Calculated properties

Crystal, Symmetry, System, Method, Remark, Result
zircon-type hafnium(IV) silicate, -, "F_O-Si_Hf pair, charge 0, spin 1/2, about C1 symmetry, nucleus: O with 2 Si at 1.66 to 1.74 Å and 1 Hf at 2.35 Å, 1.74 Å from the atom with the most spin", DD-PBE0 on HSE06 geometries, -, ¹⁷O hyperfine coupling (Axx + Ayy + Azz)/3 -78.5 MHz; ¹⁷O anisotropic HFCC A_aniso (A∥ = A_iso + 2A_aniso) -8.24 MHz; ¹⁷O CQ -5.00 MHz; atomic spin population (Voronoi partitioning) 0.052 electrons
"aqueous cleavage of the Si-H bond of Si(OH)-H on an edge of a ten-atom cage cut from silicon and capped with H, as on a (100) face (a cluster model of silicon) by HF with H3O⁺", -, "reactants plus 3 explicit H2O, preformed etchant complex conc. 1 M, associative mechanism", LC-ωPBE-D3(BJ)/SMD//B3LYP-D4, this method missed its lab check; the change with temperature is unreliable, log10 of the per-bond transition state theory rate in s⁻¹ at 80 °C with 1 M preformed etchant complex 0.2
conversion of adsorbed N2H4 to adsorbed NH2NH plus adsorbed hydrogen on Rh(111) covered beforehand by 1.3 hfac per nm², -, "1.57 nm² cell, hfac: hexafluoroacetylacetonate", optB88-vdW//rev-vdW-DF2, the same calculation in rev-vdW-DF2 missed its lab check on clean surfaces' barriers; any barrier to entering the layer is left out, apparent activation energy relative to the gas-phase reactant -1.05 eV
gas-phase dissociation Cu(nacnac)(PF3) → Cu(PF3) + nacnac, -, "nacnac: N,N'-dimethyl-2,4-pentanediiminato", r²SCAN-D4//ωB97X-D3(BJ), not checked against measurements, D_0 4.62 eV
ZrSiO4, I41/amd, "La on Zr's site next to P on Si's site, charge 0, C2v symmetry, atom: the defect's P, with 4 O as neighbours", r2SCAN, -, "Einstein frequency along the stiffest axis (all other atoms fixed) 802 cm⁻¹; Einstein wavenumber along the intermediate principal axis (all other atoms fixed) 748 cm⁻¹; ν̃_E (softest axis, all other atoms fixed) 699 cm⁻¹"
bond cleavage in HCOOH* to yield HCOO* and H* on Mo(321) with an acetylacetonate adlayer of 1.8 ligands nm⁻², -, "1.67 nm² cell, acac: acetylacetonate", r²SCAN+rVV10//rev-vdW-DF2, not checked against measurements; the layer has a lower arrangement that the search missed, reaction energy with each species adsorbed separately -1.80 eV
hydrogenated amorphous SiC with 42 atomic percent hydrogen (simulated as Si40C44H60), -, "reaction Si-Si + CH3OH → Si-OCH3 + H-Si of one molecule with one Si-Si bond, at a 2.47 Å bond chosen as representative, where the Si under attack is bound to 3 C and 1 Si and the departing Si to 3 C and 1 Si, the latter's back bonds at 94°, 119° and 126° to the bond", r²SCAN on r²SCAN+rVV10 geometries, the same calculation in r2SCAN+rVV10 missed its lab check on reaction energies; the glass is a bond-switching model, reaction energy relative to the gas-phase molecule and the pristine glass (negative = exothermic) 1.12 eV
monoclinic hafnium dioxide, "P21/c, #14", "N_O-Ta_Hf pair, O site, CN = 4 (Hf), d_avg = 2.20 Å, M = 1 μB (q = -1), 2 μB (q = -2)", HISS, the pair isn't bound at some charges, ΔQ in the one-dimensional configuration coordinate diagram (-1/-2) 1.28 amu^½ Å; maximum atomic displacement between charge states -1 and -2 0.09 Å
transition state of the gas-phase protolysis Rh(hfac)(CO)2 + CH3CH(CH3)OH → Rh(CH3CH(CH3)O)(CO)2 + Hhfac, -, "singlet path; Hhfac: hexafluoroacetylacetone (enol), hfac: hexafluoroacetylacetonate", ωB97X-D3(BJ), -, r_H–O (forming bond) 1.72 Å; Mayer's bond order for the nascent hydrogen-oxygen bond 0.11
"Al-W co-doped m-HfO2 (P21/c), 6.25 cat% Al and 3.12 cat% W", -, "no applied stress, one SQS realization with cell contents Hf29Al2WO64", r2SCAN, not checked against measurements, relative energy with respect to the ferroelectric Pca2_1 phase -57.1 meV per formula unit
CuO bulk, P21/c, etch reaction CuO(s) + 2 Hacnac(g) → Cu(acnac)2(g) + H2O(g) (acnac = 4-iminopent-2-en-2-olate), HSE06-D3(BJ)//r²SCAN+rVV10, only r2SCAN+rVV10 has a lab check's verdict; r2SCAN+rVV10 distorts this crystal's cell, overall ΔE per removed atom 0.09 eV
a shorted capacitor of wurtzite Al0.67Sc0.33N (0001) between Pt(111) electrodes, -, "8 cation planes thick, ordered alloy with zigzag chains of the rarer cation, fcc Pt strained to fit the film, abrupt single-domain model, with Nb in place of the metal of the electrode's first plane at its top interface, at the top electrode", r²SCAN+rVV10, this method missed its lab check; an electrode reconstructed; includes any change in the interface's bonding, switching-induced shift of the electron injection barrier (P away from minus toward the electrode) -0.85 eV; effective screening length λ_eff -0.034 Å
"Ga–O scission by HF(aq) in a cluster model of In, Ga, Zn or Sn oxide such as IGZO or ITO (Ga(OH)2(H2O)–OZn(OH)(H2O)2)", -, "pathway with the entering group first bound to the metal, at 1 M etchant with 3 more explicit waters", LC-ωPBE-D3(BJ)/SMD//B3LYP-D4, "this method missed its lab check; includes the metal's uptake of water; the metal may hold too few waters; forms with a further bridge, which can be much lower, were left out", "G(reactant complex) − G(separated reactants) at 25 °C -31.2 kJ/mol; Gibbs energy of activation Δ‡G for TS1 measured from the isolated reactants (formation of the Ga-F bond, 25 °C) -2.0 kJ/mol; Gibbs energy at 25 °C of the second transition state, where the gallium–oxygen bond breaks, referenced to infinitely separated reactants 8.1 kJ/mol"
reaction Sc(acac)3(g) + 1/2 Si2H6(g) → ScSi(s) + 9/4 CH3C(O)CHCCH2(g) + 15/4 CO(g) + 21/4 H2(g), -, acac: acetylacetonate, ωB97M(2) with measured sublimation enthalpies and rev-vdW-DF2's formation energy of the solid, the same calculation in ωB97M-V missed its lab check, enthalpy of reaction at 298 K 12.74 eV
β-Si3N4(0001) with NH2 and NH coverages of 6.0 and 6.0 nm⁻², -, "band of the rock of NH2 bonded to Si (mixed with the wag of NH2 bonded to Hf and Si; the higher in wavenumber of 2 such; 2 modes per cell) at the reacting site after the step N-H* + HfBr4 → N-HfBr3* + HBr, simulation cell of 1.5 nm²", r²SCAN+rVV10, such values missed their lab check in r2SCAN+rVV10; the product may have lower forms, intensity-weighted harmonic frequency ΣI_iω_i/ΣI_i 895 cm⁻¹; ω_harm (D in place of H) 699 cm⁻¹
C-type yttrium(III) oxide, -, "N_O-V_Y pair, charge +2, C1 symmetry, local vibrational mode: the highest of 3", HSE06 at r²SCAN's lattice, "its lab check passed, but had no case like this", harm. freq. 1413 cm⁻¹
reactant complex (RC) for the ligand-exchange reaction RhHCl2 + AlH3 → RhH2Cl + AlH2Cl in the gas phase, -, on the triplet surface, PBE0-D3(BJ)//ωB97X-D3(BJ), not checked against measurements, H − H(separated reactants) at 298 K -105.4 kJ/mol
gaseous Ni(CH3CH2O)Cp, -, -, ωB97M-V//ωB97X-D3(BJ), -, ground-state spin multiplicity (2S+1) 3
gaseous P(NMe2), -, name: (dimethylamido)phosphorus, G0W0@ωB97X-D3(BJ)//ωB97X-D3(BJ), not checked against measurements, "electron binding energy of occupied level 10, numbered downward from the highest with degenerate levels taken together 22.0 eV; electron binding energy of occupied level 11, numbered downward from the highest with degenerate levels taken together 23.6 eV; electron binding energy of occupied level 12, numbered downward from the highest with degenerate levels taken together 28.7 eV"
[Ru(SO4)(OH)(H2O)4]⁻(aq), -, "octahedral, singlet, ligand bound by 1 sulfuryl O; ligand, in any protonation state: sulfate", B3LYP-D4/C-PCM with no outer waters, -, Ru–sulfuryl O bond length 2.143 Å; Ru–OOH distance 2.076 Å; length of the shortest Ru–OH₂ bond 2.148 Å; max. ruthenium–water bond length r(Ru–Ow) 2.215 Å
gaseous ZrF4(OH2), -, name: aquatetrafluorozirconium, binary-encounter-Bethe (BEB) theory on G0W0 levels//ωB97X-D3(BJ), not checked against measurements, total EI cross section (15 eV) 0.0898 Å²; total EI cross section (20 eV) 1.88 Å²; total EI cross section (30 eV) 5.13 Å²; total EI cross section (50 eV) 8.66 Å²; total EI cross section (70 eV) 10.2 Å²; total EI cross section (100 eV) 10.9 Å²
fourth transition state in the aqueous cleavage of the Ge-O bond of Ge(OH)F2-OSiH3 (a cluster model of SiGe's oxide) by water, -, "3 further explicit waters, in pure water, associative path; at this point: H transfer", B3LYP-D4/C-PCM, -, r(Ge–O_leaving) 1.938 Å; imaginary frequency (absolute value) 567 cm⁻¹
reactant complex of the gas-phase oxidative addition Rh(hfac)(CO)2 + N2H4 → Rh(hfac)(NH2)2(CO)2, -, singlet; hfac: hexafluoroacetylacetonate, PW6B95-D3(BJ)//ωB97X-D3(BJ), not checked against measurements, H − H(separated reactants) at 298 K -27.6 kJ/mol
amorphous In-Zn-O with In:Zn = 5:1, -, "O atom (bonded to 4 In; 3.58 Å from the defect) at interstitial H (charge +1; as a hydroxyl; nearest metals In at 2.6 Å, In at 2.7 Å, In at 2.8 Å, In at 2.9 Å and In at 3.0 Å)", LAK on r²SCAN geometries, such values missed their lab check; a learned potential made the glass, ¹⁷O quadrupole coupling C_Q (eQV_zz/h) 1.59 MHz